DFT results

Compound  Space group  Functional  net magnetization [μB per atom]
MoTiV  P3m1  r²SCAN  0.15
AgCa₃Ni₈  R3m  r²SCAN  0.21
CaMnOS  Pnma  r²SCAN  0.00
Y10CoZn3  P63/mmc  r²SCAN  0.00
Co₂N₄Sr₅  P4/ncc  r²SCAN  0.00
MnNi₂O₆Sb  P1  r2SCAN+U  0.40
Cl₂S₂Yb  P1̄  r2SCAN+rVV10  0.07
CeAmSe3  Cmcm  r2SCAN+rVV10  1.40